DFT results

## CuCs<sub>2</sub>F<sub>4</sub> (I4/mmm), at 2 gigapascals
PBEsol results
magnetization M: 0.14 Bohr magnetons per atom

## NiAs-type chromium(II) telluride, uniaxial [11-20] strain of +2%, laterally clamped
PBEsol results
magnetization M: 1.72 Bohr magnetons per atom
experiment: unstrained CrTe (P63/mmc): saturation moment per atom 1.25 μB (0 K)

## CuMn<sub>5</sub>Se<sub>6</sub> (R-3)
PW91 results
remark: not the ground state
magnetization M: 1.74 Bohr magnetons per atom

## Pt<sub>7</sub>Co<sub>6</sub>Fe (P4/mmm)
r²SCAN results
magnetization M: 1.31 Bohr magnetons per atom